Computed values

Formula & Case & Functional & Remark & Log10 of the net rate per site in s⁻¹, ignoring competing reactions (150 °C) & Log10 of the net rate per site in s⁻¹, ignoring competing reactions (250 °C) & Log10 of the net rate per site in s⁻¹, ignoring competing reactions (350 °C) \\
\hline
non-crystalline SiO₂ with 4.1 surface OH groups per square nanometer & reaction O-H* + HfCl4 → O-HfCl3* + HCl at a full inhibitor layer of HCOOH (bound by HCOOH + OH* → CHO2* + H2O; 4.1 per nm²), less one molecule per cell,, surface cell area 1.45 nm², p = 10 Pa & transition-state theory on r2SCAN+rVV10 & not checked against measurements; one patch of a glass that a learned potential made; the slab has a lower form; with estimated vibrations & 4.2 & 4.1 & 4.0 \\